DFT results

According to DFT-HSE06, V5(PO4)2(P2O7)2 (space group P21/c) has a largest sphere-integrated V moment magnitude of 1.86 μB.

At the DFT-HSE06 level, MnGa$_{2}$Cl$_{8}$ (space group Pc, #7) shows a largest sphere-integrated Mn moment magnitude of 4.50 μB.

At the DFT-HSE06 level, Ca$_{2}$CuF$_{6}$ (space group Cmce, #64) shows a largest sphere-integrated Cu moment magnitude of 0.81 μB.

At the DFT-HSE06 level, RbHgZnF$_{6}$ (space group C2/m, #12) shows a largest sphere-integrated Hg moment magnitude of 0.28 μB and a largest sphere-integrated F moment magnitude of 0.18 μB.